Simulation summary

We ran the study of a defect (r²SCAN, against HSE06's band edges) on Fe on Mn's site in 8-MnP4 (C2/c) and found that its defect formation energy (DFE) with EF at the center of the band gap, under defect-favoring growth conditions is 0.37 eV and its ΔHf of the defect at EF = E_VBM + Eg/2 on its energetically preferred site, in its most favorable growth limit is 0.37 eV.
When a bismuth substitutional on titanium (Bi_{Ti}) in brookite titania is calculated with the study of a defect (r²SCAN, against HSE06's band edges), the defect formation energy (DFE) with EF at the center of the band gap, under defect-favoring growth conditions is 1.89 eV and the ΔHf of the defect at EF = E_VBM + Eg/2 on its energetically preferred site, in its most favorable growth limit is 1.89 eV.